Relaxed structures from a DFT study of Na on Zn's site at the threading screw (c-type) dislocation in ZnO (P63mc)

They can include metastable forms and reference structures, such as a clean host or a free molecule. Learned potentials proposed many of the starting structures, and made any amorphous part.

The defect in the dipole's cell (NaO336Zn335, charge -1), relaxed in r2SCAN:
672
Lattice="17.7143 -19.567 2.6031 20.9673 19.567 -2.603 0 0 10.4225" pbc="T T T"
O 27.648 12.121 -1.479
O 18.045 12.104 -1.386
O 16.451 14.868 -1.379
O 21.232 12.125 -1.252
O 24.445 12.127 -1.283
Zn 14.75 10.24 -1.056
O 22.836 14.946 -1.09
O 19.614 14.956 -1.148
Zn 27.702 10.24 -0.901
Zn 26.095 7.433 -0.765
Zn 16.391 7.48 -0.845
Zn 18.001 10.236 -0.78
Zn 16.373 12.983 -0.845
O 21.215 17.755 -0.827
Zn 19.612 7.438 -0.657
Zn 21.228 10.244 -0.663
Zn 24.467 10.243 -0.703
Zn 26.09 13.039 -0.691
Zn 17.992 4.653 -0.571
Zn 22.856 7.442 -0.63
Zn 22.844 13.042 -0.582
Zn 19.603 13.052 -0.635
Zn 24.498 4.64 -0.524
Zn 21.238 4.653 -0.469
Zn 17.959 15.844 -0.539
Zn 21.215 15.833 -0.392
Zn 19.629 1.879 -0.229
Zn 22.878 1.873 -0.217
O 5.123 4.644 -0.116
O 32.281 1.887 0.014
Zn 24.448 -0.89 0.133
Zn 1.861 0.903 0.099
Zn 5.106 0.892 0.102
Zn 37.283 0.896 0.142
O 8.3 4.774 0.088
Zn 14.594 -0.886 0.192
Zn 8.308 0.847 0.199
O 9.763 2.127 0.181
O 34.023 4.656 0.227
Zn 27.648 -0.844 0.26
Zn 33.937 0.889 0.255
O 9.99 7.458 0.419
Zn 16.347 -3.662 0.515
Zn 6.719 3.668 0.502
O 11.452 -4.643 0.622
Zn 26.054 -3.664 0.556
O 11.643 4.648 0.61
O 11.598 10.26 0.57
O 30.978 -4.648 0.698
O 30.803 4.651 0.712
Zn 30.872 -1.544 0.83
Zn 11.535 1.547 0.761
O 13.212 7.467 0.793
Zn 27.601 -6.575 0.949
Zn 13.132 -3.586 0.861
Zn 32.482 3.59 0.941
Zn 9.819 3.926 0.933
Zn 8.268 6.584 0.856
O 29.242 7.45 0.927
O 14.81 10.276 0.925
Zn 29.154 -3.922 1.009
O 8.278 -4.616 1.099
O 13.442 2.003 1.089
O 14.833 4.701 1.146
O 16.426 7.472 1.133
O 27.63 10.245 1.076
O 16.398 13.107 1.129
Zn 11.571 -6.498 1.246
O 32.778 -2 1.159
O 9.957 -1.717 1.21
O 27.629 4.62 1.178
Zn 11.53 6.529 1.223
O 26.031 7.439 1.211
O 18.019 10.282 1.197
Zn 30.862 -6.521 1.332
O 29.3 1.722 1.282
O 19.613 7.44 1.322
O 21.22 10.268 1.315
O 24.428 10.27 1.275
O 19.613 13.101 1.343
O 26.035 13.087 1.289
Zn 9.955 -9.322 1.388
O 5.096 -4.621 1.415
O 17.995 4.614 1.409
Zn 30.926 6.498 1.359
O 22.827 7.444 1.35
Zn 13.133 9.339 1.392
O 22.822 13.084 1.396
O 17.987 15.919 1.439
Zn 9.975 -3.695 1.517
O 21.217 4.621 1.512
O 24.443 4.62 1.459
Zn 29.307 9.315 1.548
Zn 8.352 -6.514 1.624
O 6.709 -1.819 1.588
O 26.056 1.82 1.64
Zn 29.323 3.697 1.596
Zn 14.729 12.139 1.559
O 21.207 15.889 1.586
Zn 32.478 -3.828 1.744
O 3.49 -1.818 1.749
O 35.689 -1.774 1.727
O 16.354 1.776 1.671
Zn 13.142 3.834 1.663
Zn 27.7 6.512 1.721
Zn 14.749 6.59 1.664
Zn 16.362 9.35 1.715
O 19.594 1.812 1.753
O 22.836 1.815 1.766
Zn 26.065 9.309 1.815
Zn 17.966 12.143 1.845
Zn 27.666 12.081 1.761
Zn 16.304 14.962 1.814
Zn 17.971 6.52 1.914
Zn 19.593 9.323 1.903
Zn 22.833 9.323 1.941
Zn 24.449 12.121 1.947
Zn 6.757 -3.747 2.015
Zn 16.334 3.726 2.003
Zn 21.215 6.525 2.021
Zn 24.458 6.523 1.966
Zn 21.203 12.125 1.978
O 17.928 -0.985 2.084
O 21.205 -0.973 2.077
O 24.474 -0.973 2.121
O 1.861 0.967 2.083
O 5.13 0.971 2.091
O 37.267 0.984 2.127
Zn 26.099 3.747 2.073
Zn 19.561 14.931 2.086
Zn 22.821 14.91 2.14
Zn 3.501 -3.74 2.183
O 14.558 -1.038 2.224
O 8.359 1.001 2.199
Zn 19.586 3.735 2.187
Zn 22.839 3.736 2.203
O 27.694 -1.002 2.26
Zn 8.264 -0.935 2.282
Zn 11.064 -0.644 2.263
Zn 30.405 0.647 2.335
Zn 27.603 0.934 2.346
Zn 14.631 0.965 2.291
O 33.9 1.039 2.288
O 19.577 -14.925 2.43
O 19.577 -3.747 2.355
O 22.84 -3.738 2.38
Zn 5.119 -0.965 2.449
Zn 33.969 -0.964 2.358
Zn 21.18 17.693 2.395
O 16.305 -14.926 2.523
O 21.227 -6.51 2.515
O 16.317 -3.739 2.492
O 26.089 -3.745 2.547
Zn 1.876 -0.956 2.497
Zn 37.306 -0.95 2.5
Zn 17.964 0.948 2.459
Zn 21.212 0.951 2.493
Zn 24.458 0.963 2.481
O 6.761 3.732 2.492
O 17.954 -12.155 2.594
O 21.205 -12.144 2.564
O 19.583 -9.322 2.598
O 22.841 -9.291 2.631
O 17.938 -6.511 2.568
O 24.462 -6.525 2.648
O 24.422 -12.079 2.712
O 16.326 -9.321 2.712
O 11.545 1.12 2.702
O 14.713 -12.112 2.808
O 14.717 -6.563 2.807
O 13.075 -3.789 2.849
Zn 19.57 -1.833 2.796
Zn 22.827 -1.823 2.82
O 30.879 -1.118 2.77
Zn 3.491 1.818 2.806
O 8.356 6.558 2.83
O 26.076 -9.333 2.854
O 27.681 -6.556 2.924
Zn 16.294 -1.802 2.85
Zn 6.718 1.811 2.919
Zn 35.638 1.794 2.908
O 9.951 3.844 2.884
O 32.426 3.793 2.93
Zn 17.96 -15.879 3.006
Zn 21.199 -15.883 2.988
O 13.094 -9.315 3.009
O 29.282 -3.843 2.96
Zn 26.049 -1.819 2.966
O 10.01 9.315 3.017
O 11.467 -12.112 3.126
Zn 17.973 -4.626 3.112
Zn 21.202 -4.626 3.055
Zn 24.424 -4.624 3.146
Zn 5.101 4.606 3.109
Zn 14.728 -15.901 3.182
Zn 19.588 -13.076 3.172
Zn 22.798 -13.078 3.226
Zn 21.206 -10.262 3.225
Zn 19.593 -7.429 3.185
Zn 22.799 -7.428 3.246
O 11.486 -6.503 3.225
Zn 9.817 1.916 3.225
O 11.603 6.494 3.205
Zn 16.369 -13.084 3.283
Zn 17.983 -10.275 3.265
Zn 16.398 -7.461 3.338
O 30.926 -6.491 3.315
Zn 14.78 -4.671 3.311
Zn 29.151 -1.913 3.292
O 30.845 6.508 3.339
Zn 24.385 -10.226 3.383
O 9.879 -9.309 3.365
Zn 26.002 -7.459 3.441
Zn 13.196 -1.932 3.416
Zn 8.248 4.68 3.392
Zn 34.131 4.668 3.392
O 13.213 9.292 3.371
Zn 13.151 -13.068 3.533
Zn 14.78 -10.251 3.481
Zn 27.577 -4.671 3.468
O 9.764 -3.838 3.485
Zn 32.543 1.932 3.486
O 29.239 9.315 3.527
O 14.817 12.11 3.535
Zn 27.634 -10.237 3.644
Zn 13.171 -7.451 3.641
O 8.247 -6.548 3.603
O 13.14 3.59 3.631
O 29.121 3.841 3.566
O 14.789 6.461 3.638
Zn 9.919 7.448 3.637
O 32.47 -3.584 3.711
O 27.607 6.554 3.701
O 16.412 9.287 3.691
O 27.628 12.109 3.74
Zn 11.559 -10.261 3.796
Zn 29.241 -7.43 3.758
Zn 11.549 -4.621 3.82
O 26.019 9.325 3.793
Zn 11.543 10.261 3.806
O 18.021 12.116 3.821
O 16.43 14.946 3.786
Zn 11.47 4.642 3.864
Zn 30.903 4.62 3.911
O 18.002 6.467 3.892
O 24.424 6.482 3.947
O 19.62 9.293 3.88
O 22.827 9.305 3.921
O 24.436 12.142 3.926
Zn 9.954 -7.454 4.017
Zn 30.8 -4.632 3.951
O 6.675 -3.653 4.004
O 11.342 -1.376 3.977
O 16.373 3.652 3.981
O 21.217 6.484 3.999
Zn 13.118 7.441 4.042
O 21.225 12.125 3.958
O 30.695 1.371 4.05
O 26.032 3.657 4.062
Zn 29.311 7.448 4.141
O 19.612 14.945 4.069
O 22.837 14.952 4.121
O 3.459 -3.68 4.163
O 19.595 3.681 4.165
O 22.815 3.68 4.183
Zn 14.749 10.245 4.157
O 8.176 -0.799 4.263
O 27.53 0.799 4.328
O 14.611 0.854 4.291
Zn 12.771 1.732 4.35
Zn 14.686 4.612 4.338
Zn 27.686 10.23 4.319
Zn 16.357 13.054 4.329
Zn 8.274 -4.764 4.382
Zn 9.557 -2.145 4.357
Zn 32.102 -1.723 4.425
O 5.054 -0.886 4.429
O 33.944 -0.842 4.359
O 17.939 0.898 4.436
Zn 28.909 2.144 4.427
Zn 16.348 7.433 4.361
Zn 17.976 10.24 4.42
O 21.22 17.753 4.378
O 1.84 -0.899 4.476
O 37.27 -0.892 4.477
O 21.192 0.901 4.472
O 24.411 0.89 4.461
Zn 27.626 4.762 4.46
Zn 19.584 7.439 4.549
Zn 26.046 7.479 4.453
Zn 21.211 10.244 4.547
Zn 24.445 10.264 4.51
Zn 26.082 13.053 4.521
Zn 5.099 -4.656 4.641
Zn 17.94 4.64 4.642
Zn 22.829 7.45 4.583
Zn 19.591 13.041 4.574
Zn 22.833 13.048 4.629
Zn 21.201 4.657 4.741
Zn 24.445 4.654 4.686
Zn 17.958 15.822 4.682
O 19.602 -1.86 4.776
O 22.88 -1.852 4.801
O 16.341 -1.85 4.838
O 3.52 1.864 4.789
Zn 16.244 1.858 4.799
Zn 21.214 15.832 4.813
Zn 6.673 -1.874 4.911
Zn 35.579 -1.852 4.856
O 6.82 1.851 4.904
O 35.687 1.869 4.898
O 17.955 -15.829 4.987
O 21.211 -15.836 4.969
O 21.255 -4.595 5.028
Zn 3.461 -1.882 4.987
O 26.171 -1.857 4.952
Zn 19.558 1.875 4.974
Zn 22.806 1.88 5.002
Zn 26.021 1.876 4.963
O 21.403 -10.341 5.14
O 19.599 -7.225 5.098
O 17.941 -4.595 5.086
O 24.51 -4.637 5.13
O 5.156 4.625 5.093
O 14.689 -15.836 5.16
O 19.596 -13.056 5.151
O 22.864 -13.08 5.201
O 17.8 -10.365 5.179
O 22.862 -7.423 5.225
O 29.498 -1.883 5.223
O 10.149 1.879 5.156
O 16.313 -13.088 5.255
O 16.37 -7.475 5.315
O 14.777 -4.76 5.292
Zn 17.984 -0.891 5.305
Zn 21.23 -0.902 5.303
Zn 1.887 0.9 5.311
Zn 5.148 0.891 5.318
Zn 37.326 0.893 5.348
Zn 17.952 -17.742 5.423
O 24.507 -10.228 5.352
O 26.105 -7.443 5.417
O 27.757 -4.65 5.438
O 13.322 -2.113 5.392
Zn 24.498 -0.885 5.35
Zn 14.775 -0.831 5.408
Zn 8.495 0.883 5.404
O 8.411 4.646 5.363
O 34.131 4.776 5.374
O 13.1 -13.003 5.507
O 14.68 -10.233 5.453
Zn 27.84 -0.886 5.465
Zn 34.122 0.845 5.474
O 32.669 2.13 5.463
O 13.088 -7.446 5.623
Zn 19.605 -3.687 5.578
Zn 22.862 -3.664 5.614
O 10.007 7.444 5.617
Zn 19.589 -14.945 5.66
O 29.344 -7.456 5.738
Zn 16.351 -3.644 5.708
Zn 6.745 3.658 5.735
Zn 16.354 -14.972 5.766
Zn 17.971 -12.15 5.835
Zn 21.22 -12.126 5.802
O 11.474 -10.254 5.775
Na 19.6 -9.296 5.81
Zn 17.998 -6.459 5.805
Zn 21.215 -6.457 5.759
O 11.44 -4.635 5.818
Zn 26.084 -3.66 5.789
O 11.634 4.643 5.836
O 11.604 10.248 5.785
Zn 24.39 -12.094 5.948
Zn 22.824 -9.299 5.879
Zn 24.445 -6.473 5.882
O 30.972 -4.65 5.924
O 30.793 4.653 5.91
Zn 14.787 -12.11 6.016
Zn 16.388 -9.345 5.96
O 9.873 -7.454 6
Zn 11.55 -1.536 5.971
Zn 30.901 1.546 6.044
Zn 8.328 6.495 6.048
O 13.202 7.442 6.018
Zn 26.056 -9.298 6.091
Zn 14.812 -6.574 6.055
Zn 27.665 -6.489 6.144
Zn 13.263 -3.915 6.14
Zn 9.956 3.586 6.075
O 29.231 7.479 6.124
O 14.811 10.249 6.135
Zn 13.148 -9.317 6.244
Zn 29.297 -3.584 6.153
Zn 32.616 3.926 6.222
O 9.645 -1.99 6.3
O 14.811 4.615 6.311
O 16.411 7.437 6.338
O 27.643 10.289 6.297
O 16.45 13.012 6.309
Zn 11.564 -12.127 6.369
Zn 11.554 -6.516 6.429
O 8.255 -4.69 6.357
O 13.133 1.72 6.421
O 28.995 2.001 6.371
O 27.608 4.704 6.436
O 26.019 7.477 6.431
O 18.03 10.235 6.398
O 32.473 -1.72 6.495
Zn 11.518 6.497 6.461
Zn 30.909 6.528 6.544
O 19.62 7.427 6.529
O 21.228 10.263 6.527
O 24.43 10.285 6.489
O 26.053 13.105 6.5
Zn 9.949 -9.326 6.597
Zn 30.853 -6.496 6.571
O 5.093 -4.606 6.622
O 17.996 4.617 6.626
O 22.831 7.442 6.563
Zn 13.136 9.317 6.602
O 19.63 13.084 6.555
O 22.837 13.088 6.608
Zn 13.115 3.695 6.728
O 21.226 4.617 6.722
O 24.447 4.616 6.666
Zn 14.748 12.116 6.75
O 18.027 15.913 6.672
Zn 32.452 -3.694 6.808
O 16.383 1.818 6.798
Zn 14.738 6.511 6.836
Zn 29.312 9.34 6.761
O 21.241 15.89 6.793
Zn 8.338 -6.58 6.873
Zn 9.945 -3.823 6.874
O 6.735 -1.769 6.885
O 35.719 -1.818 6.853
O 26.085 1.776 6.936
Zn 16.362 9.317 6.915
O 3.495 -1.808 6.969
O 19.603 1.815 6.957
O 22.846 1.81 6.985
Zn 29.294 3.83 6.955
Zn 27.689 6.59 6.97
Zn 26.075 9.35 7.035
Zn 17.972 6.523 7.123
Zn 19.61 9.305 7.115
Zn 18.009 12.081 7.058
Zn 16.435 14.804 7.069
Zn 6.755 -3.72 7.215
Zn 16.334 3.745 7.225
Zn 21.222 6.519 7.233
Zn 24.463 6.52 7.179
Zn 22.845 9.322 7.153
Zn 21.227 12.118 7.191
Zn 24.471 12.137 7.16
O 17.962 -0.975 7.295
O 21.233 -0.973 7.289
O 24.51 -0.986 7.335
O 1.883 0.975 7.295
O 5.16 0.99 7.303
O 37.301 0.978 7.337
Zn 26.101 3.726 7.274
Zn 19.612 14.911 7.294
O 17.969 -17.697 7.407
Zn 3.501 -3.732 7.4
O 14.733 -1.001 7.41
O 8.527 1.047 7.439
Zn 19.592 3.736 7.392
Zn 22.847 3.733 7.42
Zn 22.856 14.914 7.352
Zn 8.457 -0.958 7.508
O 27.87 -1.044 7.497
Zn 31.371 -0.642 7.549
Zn 12.029 0.648 7.478
Zn 14.832 0.933 7.497
O 34.078 1.004 7.474
O 19.599 -14.93 7.641
O 19.598 -3.74 7.564
O 22.861 -3.744 7.595
Zn 34.172 -0.931 7.56
Zn 27.803 0.961 7.569
Zn 21.252 17.689 7.613
O 16.335 -14.93 7.748
O 21.223 -6.521 7.747
O 16.333 -3.739 7.7
Zn 1.876 -0.95 7.708
Zn 37.315 -0.958 7.696
Zn 5.125 -0.946 7.674
Zn 24.468 0.949 7.709
Zn 17.974 0.96 7.655
Zn 21.217 0.951 7.703
O 6.767 3.746 7.713
O 17.964 -12.145 7.823
O 21.234 -12.142 7.792
O 17.973 -6.517 7.796
O 26.109 -3.748 7.768
O 24.472 -12.132 7.927
O 16.35 -9.326 7.944
O 22.852 -9.327 7.865
O 24.472 -6.526 7.86
O 11.544 -1.113 7.915
O 14.746 -12.074 7.999
O 19.595 -9.334 8.015
O 14.737 -6.553 8.031
Zn 19.6 -1.827 8.007
Zn 22.856 -1.828 8.028
O 30.894 1.121 7.985
Zn 3.516 1.831 8.015
O 8.362 6.567 8.024
O 26.092 -9.34 8.066
O 27.701 -6.569 8.119
O 13.137 -3.839 8.092
O 29.346 -3.795 8.141
Zn 16.376 -1.818 8.126
Zn 26.132 -1.805 8.117
Zn 6.792 1.805 8.068
O 10.009 3.796 8.063
Zn 17.985 -15.884 8.223
Zn 21.22 -15.887 8.201
O 13.092 -9.302 8.223
Zn 35.722 1.822 8.181
O 32.49 3.848 8.172
O 9.988 9.312 8.23
Zn 17.996 -4.624 8.3
Zn 21.219 -4.628 8.254
Zn 5.11 4.622 8.328
Zn 14.744 -15.905 8.374
Zn 19.604 -13.077 8.363
Zn 22.825 -13.097 8.426
O 11.479 -12.097 8.353
Zn 19.606 -7.456 8.415
Zn 22.815 -7.445 8.433
O 11.486 -6.484 8.412
Zn 24.446 -4.625 8.369
Zn 13.273 -1.913 8.435
O 11.597 6.506 8.441
Zn 16.373 -13.085 8.474
Zn 17.998 -10.278 8.494
Zn 21.21 -10.269 8.456
Zn 16.419 -7.46 8.541
Zn 32.622 1.919 8.505
Zn 8.308 4.674 8.53
O 30.845 6.497 8.525
Zn 24.422 -10.267 8.57
O 9.879 -9.28 8.577
Zn 26.02 -7.459 8.64
O 30.927 -6.509 8.551
Zn 14.841 -4.676 8.599
Zn 27.642 -4.67 8.605
Zn 9.891 1.936 8.629
O 13.207 9.305 8.581
Zn 14.78 -10.228 8.682
Zn 29.23 -1.932 8.696
O 13.322 3.842 8.698
Zn 34.194 4.679 8.68
O 29.249 9.3 8.739
O 14.826 12.101 8.732
Zn 13.201 -12.987 8.761
Zn 13.172 -7.435 8.843
O 8.3 -6.452 8.847
O 32.653 -3.843 8.777
O 9.947 -3.58 8.842
O 14.84 6.549 8.817
Zn 27.642 -10.258 8.853
O 29.302 3.588 8.923
O 27.661 6.465 8.943
Zn 9.913 7.445 8.86
O 16.43 9.319 8.895
Zn 11.554 -10.238 9.011
Zn 29.242 -7.443 8.979
Zn 11.538 4.622 9.035
O 26.045 9.296 9.011
Zn 11.529 10.248 9.014
Zn 11.619 -4.634 9.073
Zn 30.871 -4.62 9.123
O 18.023 6.478 9.105
O 19.637 9.289 9.094
O 22.84 9.299 9.132
O 6.716 -3.645 9.193
O 11.742 1.382 9.19
O 16.413 3.654 9.215
Zn 30.972 4.639 9.163
O 21.238 6.48 9.211
O 24.448 6.471 9.157
Zn 13.133 7.45 9.233
Zn 9.973 -7.43 9.25
O 31.079 -1.376 9.259
O 26.073 3.651 9.252
O 3.495 -3.677 9.379
O 19.631 3.679 9.372
O 22.853 3.678 9.398
Zn 29.329 7.437 9.373
Zn 8.404 -4.605 9.549
O 8.476 -0.84 9.507
O 34.244 -0.798 9.54
O 14.91 0.801 9.477
Zn 6.743 -7.425 9.571
Zn 32.867 -2.145 9.638
Zn 10.32 -1.723 9.564
O 27.827 0.842 9.568
O 18.035 0.885 9.636
Zn 29.668 1.728 9.635
Zn 13.531 2.147 9.568
Zn 27.755 4.611 9.628
Zn 14.815 4.763 9.594
O 1.899 -0.897 9.688
O 5.15 -0.892 9.651
O 37.366 -0.882 9.676
O 21.252 0.898 9.683
O 24.504 0.894 9.686
Zn 5.151 -4.635 9.855
Zn 6.846 -1.853 10.014
O 19.571 -1.866 9.991
O 22.839 -1.867 10.01
O 3.489 1.869 9.997
O 16.268 -1.851 10.111
O 26.085 -1.873 10.106
O 6.738 1.872 10.057
Zn 16.418 1.873 10.121
Zn 26.194 1.856 10.065
O 17.967 -15.821 10.204
O 21.221 -15.82 10.181
O 21.209 -4.632 10.234
Zn 3.534 -1.873 10.189
Zn 35.755 -1.872 10.176
O 35.607 1.86 10.166
O 19.59 -13.042 10.344
O 17.932 -4.625 10.283
O 24.468 -4.648 10.349
O 14.713 -15.82 10.364
O 22.84 -13.052 10.405
O 19.578 -7.412 10.414
O 22.838 -7.43 10.412
O 12.936 -1.877 10.366
O 16.334 -13.039 10.456
O 17.946 -10.251 10.49
O 21.229 -10.25 10.453
O 24.45 -10.247 10.545
O 16.326 -7.432 10.517
Zn 17.943 -0.894 10.523
Zn 21.202 -0.902 10.516
Zn 17.977 -17.738 10.64
O 26.051 -7.492 10.618
O 27.639 -4.774 10.585
O 14.675 -4.645 10.569
O 13.123 -13.004 10.737
O 14.711 -10.225 10.658
O 29.102 -2.128 10.671
O 13.08 -7.443 10.822
Zn 19.582 -3.683 10.798
Zn 22.821 -3.68 10.823
Zn 19.599 -14.932 10.873
Zn 16.375 -14.935 10.963
Zn 17.989 -12.13 11.047
Zn 21.203 -12.126 11.017
O 11.486 -10.25 10.987
Zn 19.593 -9.298 11.023
O 29.322 -7.461 10.962
Zn 17.973 -6.468 11.022
Zn 21.206 -6.476 10.968
Zn 22.811 -9.286 11.086
Zn 24.419 -6.485 11.09
Zn 24.396 -12.112 11.158
Zn 16.38 -9.293 11.171
O 9.885 -7.446 11.226
Zn 14.8 -12.095 11.255
Zn 26.012 -9.339 11.3
Zn 14.762 -6.495 11.256
Zn 13.164 -9.308 11.455
Zn 11.563 -12.126 11.57
O 17.937 -17.696 12.623
